Calculated properties

| formula | symmetry | case | method | remark | result |
|---|---|---|---|---|---|
| Mg7Sn | Fm-3m, #225 | - | r2SCAN meta-GGA | - | electron-phonon coupling parameter 0.396; electronic mean free path ℓ at 300 K 12.62 nm |
| Ba2As | Fm-3m, #225 | - | DFT (PBEsol) | doubtful: two programs disagree under PBEsol | electron-phonon coupling parameter 0.390 |
| MgYAg2 | Fm-3m | - | DFT (PBEsol) | - | electron-phonon coupling parameter 0.569; electronic mean free path ℓ at 300 K 4.658 nm |
| W2AgRh | Pmm2, #25 | lattice fixed to that of W2IrRh | DFT (PBEsol) | - | electron-phonon coupling parameter 0.478; electronic mean free path ℓ at 300 K 5.256 nm |